Computed values

HSE06 + one-dimensional multiphonon theory gives a substitutional beryllium impurity at the silicon site in 4H-SiC (hexagonal Si site, spin moment 1 μB in charge state -1 and 0 μB in charge state -2) (remark: the carrier changes its orbital on the way; such values missed their lab check badly, and real capture can be far faster) an electron capture cross-section σ_n at 300 K via direct multiphonon emission, defect charge q = -1 before capture of 5.6e-22 cm², an electron capture cross-section σ_n at 150 K via direct multiphonon emission, defect charge q = -1 before capture of 5.7e-23 cm², an electron capture cross-section σ_n at 450 K via direct multiphonon emission, defect charge q = -1 before capture of 3.6e-21 cm², an electron trapping coefficient at 300 K via direct multiphonon emission, trap charge state -1 prior to capture of 1.1e-14 cm³/s and an E_σ for electron capture near 300 K, initial charge state q = -1 of 0.11 eV.

DD-r2SCAN + one-dimensional multiphonon theory with HSE06 coupling gives a complex of substitutional carbon and interstitial hydrogen in diamond-cubic Ge (total spin moment of 1 μB in the 0 charge state and 0 μB in the -1 charge state, with a metastable structure in the 0 charge state) (remark: it has rearranged away from the named sites; from an extrapolated curve; such values missed their lab check badly, and real capture can be far faster) an electron capture cross-section σ_n at 300 K via direct multiphonon emission, defect charge q = 0 before capture of 2.8e-15 cm².

r2SCAN + one-dimensional multiphonon theory with HSE06 coupling gives a complex of substitutional selenium and interstitial oxygen in diamond cubic Si (total magnetization (μB): 0 for q = +2, 1 for q = +1) (remark: other routes probably dominate; such values missed their lab check badly, and real capture can be far faster) a direct NMP hole capture cross section, 300 K, charge state +1 of 8.5e-20 cm².

HSE06 + one-dimensional multiphonon theory predicts that a complex of a substitutional nitrogen impurity at the oxygen site and interstitial hydrogen in baddeleyite-type HfO2 (O site surrounded by 4 Hf atoms averaging 2.20 Å away, m_tot(q = -1) = 1 μB, m_tot(q = -2) = 0 μB, q = -1 not in its ground-state configuration) (remark: one charge is never the lowest (negative U); the pair isn't bound at some charges; depends on where the coupling is taken; such values missed their lab check badly, and real capture can be far faster) has an electron capture cross-section σ_n at 300 K via direct multiphonon emission, defect charge q = -1 before capture of 2.1e-18 cm², an electron capture cross-section σ_n at 150 K via direct multiphonon emission, defect charge q = -1 before capture of 1.9e-19 cm², an electron capture cross-section σ_n at 450 K via direct multiphonon emission, defect charge q = -1 before capture of 8e-18 cm², an electron trapping coefficient at 300 K via direct multiphonon emission, trap charge state -1 prior to capture of 1.9e-11 cm³/s and an E_σ for electron capture near 300 K, initial charge state q = -1 of 0.09 eV.

DD-r2SCAN + one-dimensional multiphonon theory with HSE06 coupling gives a vacant zinc site in InGaZnO4 (space group P2/m, no. 10) (ordered cation arrangement, net magnetization 1 μB (q = +1), 0 μB (q = 0)) (remark: one charge is never the lowest (negative U); other routes probably dominate; such values missed their lab check badly, and real capture can be far faster) an electron capture cross-section σ_n at 300 K via direct multiphonon emission, defect charge q = +1 before capture of 9.6e-16 cm².

HSE06 + one-dimensional multiphonon theory predicts that an oxygen self-interstitial in α-quartz SiO2 (space group P3221, no. 154) (total spin moment of 1 μB in the +1 charge state and 0 μB in the 0 charge state, with a metastable structure in the +1 charge state) (remark: from an extrapolated curve; such values missed their lab check badly, and real capture can be far faster) has a direct NMP hole capture cross section, 300 K, charge state 0 of 2.1e-16 cm², a direct NMP hole capture cross section, 150 K, charge state 0 of 2.5e-16 cm², a direct NMP hole capture cross section, 450 K, charge state 0 of 1.9e-16 cm², a hole capture coefficient C_p at 300 K by direct multiphonon capture, initial charge state 0 of 1.2e-09 cm³/s and a local Arrhenius activation energy of the cross-section for capturing a hole at charge 0, near 300 K of 0.00 eV.

r2SCAN + one-dimensional multiphonon theory with HSE06 coupling predicts that Mn on Si's site in beta-Si3N4 (space group P63/m) (net spin 3 μB at charge 0 and 4 μB at charge -1) (remark: from an extrapolated curve; other routes probably dominate; such values missed their lab check badly, and real capture can be far faster) has a direct NMP hole capture cross section, 300 K, charge state -1 of 9.9e-15 cm².

DD-r2SCAN + one-dimensional multiphonon theory with HSE06 coupling predicts that a complex of a substitutional tin impurity at the gallium site and a vacant nitrogen site in wurtzite GaN (space group P63mc, no. 186) (total magnetization (μB): 0 for q = +2, 1 for q = +1) (remark: from an extrapolated curve; such values missed their lab check badly, and real capture can be far faster) has an electron capture cross-section σ_n at 300 K via direct multiphonon emission, defect charge q = +2 before capture of 1.1e-14 cm².